{"compound": "3C-SiC", "space_group": "#216", "system": "Si-site Sc (Sc_{Si}), 3C polytype, charge 0, spin 1/2, about C3v symmetry, nucleus: Si with 4 C at 1.88 to 1.89 Å, 3.57 Å from the atom with the most spin, mean of 3 alike", "method": "DD-PBE0 on HSE06 geometries", "remark": "the isotropic part lacks core polarization", "Fermi-contact hyperfine coupling a for silicon-29 [MHz]": 0.82, "axial component b of the ²⁹Si hyperfine tensor (A∥ = a + 2b) [MHz]": -0.20}
{"compound": "diamond cubic Si", "space_group": "#227", "system": "Bi-vacancy complex (v_{Si}–Bi_{Si}), charge 0, spin 1/2, about Cs symmetry, nucleus: Si with 3 Si at 2.34 to 2.35 Å, 3.85 Å from the atom with the most spin", "method": "PBEsol on HSE06 geometries", "remark": "the ground state is unsure; may be spin-contaminated; rough, as it's sensitive to the k-mesh; the isotropic part lacks core polarization", "Fermi-contact hyperfine coupling a for silicon-29 [MHz]": 54.9, "axial component b of the ²⁹Si hyperfine tensor (A∥ = a + 2b) [MHz]": 11.3}